With r2SCAN, we obtain for diffusion of interstitial In in bromellite (beryllia) (path: the lowest for long-range travel, charge +1) (remark: a rival form or path lies close; not checked against measurements) a minimum eigenvalue of ΔPij = Pij(saddle) − ⟨Pij(ground state)⟩, averaged over orientations, P being the elastic dipole tensor (positive for expansion) of -3.1 eV, a middle principal value of the elastic dipole difference between the transition state and the orientational average of the ground state, positive for expansion of 2.2 eV and a max. principal value of the migration dipole tensor, transition state minus orientational average of the ground state (> 0 for expansion) of 18.1 eV.

With HSE06, we obtain for a defect pair of a Zr dopant on an Al site and a Sc dopant on an Al site in w-aluminum nitride (charge -1, spin 1, about Cs symmetry, nucleus: Al with 4 N at 1.84 to 1.90 Å, 3.19 Å from the atom with the most spin, mean of 2 alike) (remark: the isotropic part lacks core polarization) a ²⁷Al principal hyperfine constant Aii (smallest in magnitude) of 2.37 MHz, an aluminum-27 A-tensor principal value ranked second by magnitude of 3.00 MHz and an aluminum-27 A-tensor principal value with the largest magnitude of 3.92 MHz.